DFT results

compound	case	method	remark	result
amorphous HfO2 with 6.7 F per nm²	Mo atom (bonded to 6 F, and to O of the surface) of intact adsorbed MoF6, coverage 0.84 per nm²	r2SCAN on r2SCAN+rVV10 geometries	one small patch, and a learned potential made the glass; the surface is metastable, as it has a lower form; a bond of the surface opens	Bader charge of Mo (ground state) 3.06 e
α-cristobalite SiO₂(101) with a single-silanol density of 4.9 nm⁻²	reaction O-Sn(tBu)(NMe2)2* + H2O → O-Sn(tBu)(NMe2)(OH)* + HNMe2 (co-reactant's ligand exchange; following O-H* + Sn(tBu)(NMe2)3 → O-Sn(tBu)(NMe2)2* + HNMe2; the grafted Sn is bonded to one O of the surface), 1.63 nm² surface cell	HSE06-D3(BJ)//r2SCAN+rVV10 with a ωB97M-V cluster correction	r2SCAN+rVV10 missed its lab check on barriers	activation barrier (from the adsorbed state) 0.33 eV; transition-state energy (relative to the separated reactants) -0.34 eV; reverse barrier (from the adsorbed products) 0.30 eV; overall barrier (largest rise from any state to a later one, desorption included) 0.60 eV